Simulation summary

TASK predicts that an O vacancy near the interface of orthorhombic HfO2(100) on amorphous SiO2 (5.7 Å into the amorphous SiO2 from interface 1, at a site bonded to 2 Si) (remark: one site in one model; includes a wider rearrangement of the stack; not converged with the cell's size; the same calculation in HSE06 missed its lab check) has an effective correlation energy U (charge 0) of 2.65 eV and an effective correlation energy U (charge -1) of 0.24 eV.
DFT-HSE06 gives interstitial H near the interface of SiO2 on Si(111) (0.1 Å into the amorphous SiO2 from interface 1, bonded to 2 Si at charge +1, bonded to 1 Si at charge -1) (remark: one site in one model; this method missed its lab check) an effective correlation energy U (charge 0) of 0.00 eV.